Computed values

r²SCAN+rVV10 run on C6H16ClN [P31c, trigonal] finished: Cl 3p orbital occupancy per atom = 5.7, occupied Cl 3p band centre relative to the VBM = -0.28 eV
r2SCAN meta-GGA run on Y2Zn5Sn [Cmcm] finished: Y 4d orbital occupancy per atom = 2.6, Y 4d-band center vs. E_F (occupied states) = -2.10 eV, Zn 3d orbital occupancy per atom = 10, Zn 3d-band center vs. E_F (occupied states) = -7.46 eV, Sn 5s orbital occupancy per atom = 1.4, Sn 5s-band center vs. E_F (occupied states) = -7.84 eV